Computed values

Calculations on Ba3 Na1 S6 Ta1 (R-3c, rhombohedral) with r2SCAN+rVV10 shifted to the HSE06 gap yield a calculated absorption onset relative to the band gap of 0.04 eV, an optical absorption edge at 10 μm⁻¹ (direct transitions only) of 2.46 eV, a 589 nm absorption coefficient due to k-conserving transitions of 0.00 per μm and an ideal PCE at 0.5 μm absorber thickness (direct transitions only) of 17.6 %.
Calculations on Br7 Mn1 Rb4 (C2/m, monoclinic) with r2SCAN+U+rVV10 yield a V<sub>zz</sub>(Mn) of 0.68 ×10²¹ V/m², an electric field gradient asymmetry η at the manganese nucleus of 0.22, a Mn quadrupolar coupling constant C<sub>Q</sub> (absolute value) of 5.44 MHz and a highest NQR transition frequency for Mn of 1.62 MHz.
Calculations on Al2 Pd5 U1 (I4/mmm, tetragonal) with r2SCAN yield an imaginary dielectric function ε<sub>2</sub> (interband only) at 0.5 eV of 49, an imaginary dielectric function ε<sub>2</sub> (interband only) at 0.75 eV of 29, an imaginary dielectric function ε<sub>2</sub> (interband only) at 1 eV of 24, an imaginary dielectric function ε<sub>2</sub> (interband only) at 1.25 eV of 21, an imaginary dielectric function ε<sub>2</sub> (interband only) at 1.5 eV of 24 and an imaginary dielectric function ε<sub>2</sub> (interband only) at 2 eV of 15.
With r2SCAN, we obtain for Al8 Mn4 Th1 (I4/mmm, tetragonal) a Mn–Mn nearest-neighbor distance of 2.56 Å, a nearest-neighbour bond length d(Mn–Al) of 2.60 Å and a nearest-neighbour bond length d(Th–Al) of 3.12 Å.